rock-salt SnSe (space group Fm-3m) by DFT (PBE) -> second-order elastic constant C$_{11}$ 124.6 GPa, second-order elastic constant C$_{12}$ 11.25 GPa
NbMo (space group Cmmm) by DFT-LDA -> density of states within about 0.2 eV of the Fermi energy 0.588 states/eV per atom, avg. Fermi velocity v$_{F}$ 8.167 10⁵ m/s
Sr$_{2}$SnPbO$_{6}$ (space group P4/mmm), under 2 GPa by DFT (PBE) -> relative volume variation -1.570 %
AgInTe$_{2}$ (silver indium telluride) (space group P$\bar{4}$m2), under 1 GPa by r2SCAN meta-GGA -> calculated electronic band gap 0.20 eV [measured: AgInTe2 (chalcopyrite, I-42d) at ambient pressure: band gap 0.96 eV]